Formula	Space group	Case	Functional	Remark	Result
free-standing (110) film of 16 cation layers cut from zinc blende (F-43m) AlN	-	pristine surface, indexed using lattice parameters 4.4, 4.4 and 4.4 Å	r2SCAN+rVV10	not checked against measurements	average bond distance in metal layer 7 counting inward from the surface (mean of top and bottom) 1.889 Å; average bond distance in metal layer 8 counting inward from the surface (mean of top and bottom) 1.889 Å
amorphous Al2O3 surface bearing 7.2 OH groups per nm²	-	reaction O-H* + MoCl5 → O-MoCl4* + HCl, supercell area of 1.11 nm²	HSE06-D3(BJ)//r2SCAN+rVV10	not checked against measurements; one patch of a glass that a learned potential made; the slab has a lower form	overall reaction energy, separated reactants to separated products (annealed surface) -2.03 eV
gaseous 1,2,4-triazole	-	N atom (bonded to C and N), isolated molecular species	r2SCAN on r2SCAN+rVV10 geometries	-	ground-state Bader charge of N -0.71 e; Bader charge on N in the core-hole state, including the charge of the hole -0.69 e
the reaction CH2CHCHCH2* → CH2CHCCH2* + H* on Mo(110)	-	-	rev-vdW-DF2	-	C-H separation at the saddle point for the dissociating bond 1.64 Å; imaginary frequency of the transition state (magnitude, rigid slab) 910 cm^-1; total net Bader charge of the adsorbed species in the TS geometry -1.38 e; zero-point energy contribution to the forward activation barrier -0.13 eV
non-crystalline InGaZnO4	-	one He atom, lowest-energy site in one cell, centered 2.2 Å from the nearest atom of the pristine glass, shortest contact He–O 2.32 Å	r2SCAN on r2SCAN+rVV10 geometries	not checked against measurements; a learned potential made the glass	energy of solution from the gas phase (negative if energetically favourable) 0.40 eV
the reaction SiI4* → SiI3* + I* on Si-terminated tetragonal MoSi2(112)	-	-	optB88-vdW//rev-vdW-DF2	the same calculation in rev-vdW-DF2 missed its lab check; an adsorbate has partly split; the saddle is mainly another motion than the bond's breaking	forward barrier Ea,fwd, referenced to the adsorbed reactant 0.61 eV
gas-phase reaction AlH(CH3)Br → AlH(CH3) + Br	-	-	a collision-limit estimate on ωB97M(2)//PBE0-D3(BJ) with Lindemann falloff	not checked against measurements	upper-limit log10 k (k in s⁻¹) at 300 °C with 100 Pa of N2 as bath gas -23.9
reaction Ru(CH2CHCHCH2)(PhEt)(g) + 16 CH3CH2OH(g) → Ru(s) + 16 CH3CHO(g) + 12 CH4(g)	-	PhEt: ethylbenzene	RPBE//rev-vdW-DF2	this method missed its lab check, putting depositions too far uphill	reaction energy (electronic) -2.25 eV; thermodynamic driving force as ΔG of reaction at 200 °C, each gas at 1 bar -12.32 eV; thermodynamic driving force as ΔG of reaction at 300 °C, each gas at 1 bar -14.01 eV; thermodynamic driving force as ΔG of reaction at 400 °C, each gas at 1 bar -15.70 eV
sinoite (Si2N2O)	-	Fe_Si, charge -1, spin 5/2, about C1 symmetry, nucleus: Fe with 1 O at 1.82 Å and 3 N at 1.89 to 1.91 Å, part of the defect and with the most spin	HSE06 hybrid DFT	transition-metal guests' couplings missed their lab check; the orbital term is left out, and may be large	⁵⁷Fe hyperfine coupling constant A1 (principal values A1, A2, A3 in order of increasing magnitude) -16.2 MHz; principal value of A(⁵⁷Fe) with the middle absolute value -16.4 MHz; principal ⁵⁷Fe hyperfine coupling constant of largest magnitude -16.7 MHz; core spin-polarisation part of the isotropic HFCC a_iso of ⁵⁷Fe -27.6 MHz
rutile SnO2	P42/mnm	Al on Sn's site next to a vacancy of O, charge +2, spin 1/2, about Cs symmetry, nucleus: Sn with 6 O at 2.04 to 2.10 Å, 4.91 Å from the atom with the most spin, mean of 2 alike	DD-PBE0 on HSE06 geometries	-	atomic spin population (Voronoi partitioning) 0.000 electrons
dissociative electron capture by GaBr yielding Ga⁻ + Br in the gas phase	-	-	ωB97M-V//ωB97X-D3(BJ)	not checked against measurements; an atom's spin-orbit lowering may be too small	thermodynamic threshold energy at 0 K 3.90 eV
solid Rh(C6H8)(C5H4Me) (C6H8 has SMILES C1=CCCC=C1)	-	molecular crystal, SG P21/c, 4 f.u./primitive cell, hypothetical packing modeled on the Ir analog	r2SCAN-D4//rev-vdW-DF2	the same calculation in rev-vdW-DF2 missed its lab check on differences between like compounds	energy of sublimation in the static-lattice approximation 94.2 kJ mol⁻¹; approximate solid-to-gas enthalpy change at 298 K (static energy change − 2RT) 89.3 kJ mol⁻¹; DFT-D4 dispersion term in the electronic sublimation energy 60.9 kJ mol⁻¹